Calculated properties

## Cr4InAlC2 in P-6m2, no. 187, (11-20)-oriented surface, 4.3-Å-thick slab
DFT-r2SCAN results
DOS near EF (about ±0.2 eV): 0.619 states/eV per atom
spin polarisation in the vicinity of the Fermi level: 20.63 %
maximum local spin moment: 2.725 μ_B

## SrMgAu in Pnma, (001) surface, 8.9 Å film
MS1 results
DOS near EF (about ±0.2 eV): 0.646 states/eV per atom